Calculated properties

Formula & Case & Theory & Remark & QTAIM charge of the Zr atom [e] & Total Bader charge of the ligands [e] & Outward movement of the Zr atom [Å] & Minimum Zr-surface bond length [Å] & Remaining surface coordination of the Zr atom, ligands excluded \\
\hline
fluorinated monoclinic ZrO2(-111), with 18.0 F per nm² & top Zr atom (originally bonded to 6 F; already out on the surface, 6.4 Å from its lattice site) carrying 2 OH (the surface has 2 F fewer), in a rebuilt form of the surface, 1.33 nm² cell & r²SCAN+rVV10 & a state may be metastable; includes a rearrangement of the surface; the surface has many rebuilt forms, and lower ones may exist; the surface is metastable, as it has a lower form & 2.80 & -1.27 & -2.73 & 2.05 & 5 \\